MnP-type WP by vdW-DF-cx => electronic DOS in a window of about ±0.2 eV centered on the Fermi energy 0.405 states/eV per atom
CoMoTa2 (110) in #225, thickness t = 8.8 Å by DFT-PBEsol => electronic DOS in a window of about ±0.2 eV centered on the Fermi energy 0.867 states/eV per atom, degree of spin polarisation around EF 9.55 %, maximum atom-resolved spin moment 0.764 μB
ZrCl in #166, freestanding sheet, thickness of 2 layers by PBE+D3(BJ) (remark: doubtful) => electronic DOS in a window of about ±0.2 eV centered on the Fermi energy 0.239 states/eV per atom
hexagonal WN (11-20) in #187, thickness t = 10.0 Å by DFT-PBEsol => electronic DOS in a window of about ±0.2 eV centered on the Fermi energy 0.495 states/eV per atom
Nb2CrCN2 in #44 by DFT-PBEsol => electronic DOS in a window of about ±0.2 eV centered on the Fermi energy 0.458 states/eV per atom, degree of spin polarisation around EF 15.48 %, maximum atom-resolved spin moment 1.660 μB
AlCoFe2 (110) in #123, thickness t = 7.7 Å by BLYP => electronic DOS in a window of about ±0.2 eV centered on the Fermi energy 0.972 states/eV per atom, degree of spin polarisation around EF -60.50 %, maximum atom-resolved spin moment 2.421 μB
ordered W0.6Mo0.4 in #12 by DFT-PBE => electronic DOS in a window of about ±0.2 eV centered on the Fermi energy 0.500 states/eV per atom
ZnPtTi2 (110) in #99, thickness t = 4.6 Å by DFT (LDA) => electronic DOS in a window of about ±0.2 eV centered on the Fermi energy 1.065 states/eV per atom
In (110) in #229, thickness t = 10.5 Å by DFT-PBEsol (remark: doubtful) => electronic DOS in a window of about ±0.2 eV centered on the Fermi energy 0.513 states/eV per atom
SnZnAsSb in #160 by PBE+D3(BJ) (remark: doubtful) => electronic DOS in a window of about ±0.2 eV centered on the Fermi energy 0.049 states/eV per atom
B2 CdAg (110), thickness t = 9.4 Å by r2SCAN+D3(BJ) => electronic DOS in a window of about ±0.2 eV centered on the Fermi energy 0.311 states/eV per atom
MoAl5 in P6322, (10-10) surface, 8.5 Å film by DFT-PBE => electronic DOS in a window of about ±0.2 eV centered on the Fermi energy 0.526 states/eV per atom
L12 Pd3Fe in Pm-3m by DFT-PBE => electronic DOS in a window of about ±0.2 eV centered on the Fermi energy 0.851 states/eV per atom, ⟨vF⟩ 3.099 10⁵ m/s, degree of spin polarisation around EF -46.78 %, maximum atom-resolved spin moment 3.292 μB [measured: ordered moment = 2.72 μB (Cu3Au type, for Fe, ordered state)]
AlZnPdSc (110) in #216, thickness t = 11.3 Å by PW91 => electronic DOS in a window of about ±0.2 eV centered on the Fermi energy 0.536 states/eV per atom
W3GeSi5 in Fmm2, (010) surface, 20.7 Å film by DFT-PBE => electronic DOS in a window of about ±0.2 eV centered on the Fermi energy 0.388 states/eV per atom
Ge2SiC in #160 by DFT (r2SCAN) => electronic DOS in a window of about ±0.2 eV centered on the Fermi energy 0.105 states/eV per atom
alpha-Zr (10-10) in #194, thickness t = 8.3 Å by DFT-PBE => electronic DOS in a window of about ±0.2 eV centered on the Fermi energy 1.665 states/eV per atom
PdIr in R-3m by RPBE => electronic DOS in a window of about ±0.2 eV centered on the Fermi energy 1.192 states/eV per atom, ⟨vF⟩ 4.105 10⁵ m/s
TiNbO4, (100) film, about 10 Å thick ({110} on the underlying tetragonal axes) by PBEsol+U => electronic DOS in a window of about ±0.2 eV centered on the Fermi energy 0.314 states/eV per atom
WTa, (010) thin film, ~9 Å thick ({110} of the parent cubic lattice), outermost Ta replaced by Mo by DFT-PBEsol => electronic DOS in a window of about ±0.2 eV centered on the Fermi energy 0.703 states/eV per atom
IrTiSi2 (100) in #31, thickness t = 3.9 Å by DFT-PBE => electronic DOS in a window of about ±0.2 eV centered on the Fermi energy 1.025 states/eV per atom
TaSnS4 in P2/m, sheet, 2 layers by PBE+D3(BJ) => electronic DOS in a window of about ±0.2 eV centered on the Fermi energy 0.413 states/eV per atom
AuIn2 in Fm-3m, (111) surface, 11.3 Å film by DFT (r2SCAN) => electronic DOS in a window of about ±0.2 eV centered on the Fermi energy 0.457 states/eV per atom
TaNb2CN2 in Immm, (010) surface, 6.6 Å film by DFT-PBE => electronic DOS in a window of about ±0.2 eV centered on the Fermi energy 0.606 states/eV per atom